When TaWS4 in P-6m2 is calculated with PET-MAD-S 1.6 (machine-learned potential) (remark: doubtful: it includes the strain energy of another functional's geometry), the E_form is -1.1 eV/atom. We ran LDA on InBNAs in P-6m2, No. 187 and found that its E_form is 0.4 eV/atom. When Ba2TaRuO6 in P4/mmm is calculated with rSCAN (remark: doubtful: it includes the strain energy of another functional's geometry), the E_form is -2.8 eV/atom. When Ge6SSe2Te3 in C2/m is calculated with PBE, the E_form is -0.1 eV/atom.